Computed values

According to HSE06 on r2SCAN geometries (VASP), substitutional Pb on the Si site at the (3,1) single Shockley stacking fault on the (0001) plane in SiC (P63mc) (4H, Zhdanov sequence towards the Si face, q = 0) (remark: not checked against measurements) has a segregation energy E_seg from a hexagonal site in the bulk to the site nearest the stacking-fault plane (negative values indicate attraction) of 0.050 eV and an E_seg (lowest-energy site near the SF vs. bulk h site, negative = bound) of 0.001 eV.